When the In2CuNi2 (11-20) surface (P3m1) (4.2 Å thick layer) is calculated with HSE06, the calculated bandgap energy is 0.00 eV.

When a slab model of the (11-20) surface of AlInSc4 (~7 Å thick, outermost Al replaced by Cd) is calculated with vdW-DF3-opt2, the calculated bandgap energy is 0.00 eV.

We ran HSE06 on ZnKP (P-6m2) and found that its calculated bandgap energy is 1.51 eV.

When Au6Si (R-3) is calculated with HSE06, the calculated bandgap energy is 0.00 eV.

We ran HISS on Ag4LaMg5 (P4/mmm) and found that its calculated bandgap energy is 0.00 eV.

We ran HISS on the half-Heusler CdNaAs (110) surface (4.6 Å thick layer) and found that its calculated bandgap energy is 1.37 eV.

We ran HSE06 on Nb2CrRuN2 (P4mm) and found that its calculated bandgap energy is 0.00 eV.

When the (010) surface of ZrMo3C2N2 (C2/m) (5.9 Å film) is calculated with HSE06, the calculated bandgap energy is 0.00 eV.